Computed values

MACE-MPA-0 (machine-learned potential) run on FeTiO3 [Cmcm, no. 63] finished: energy relative to the R-3 structure = 105.9 meV/atom
SevenNet-l3i5 (machine-learned potential) run on Ba2BiTaO6 [C2/m] finished: energy relative to the R-3 structure = -0.15 meV/atom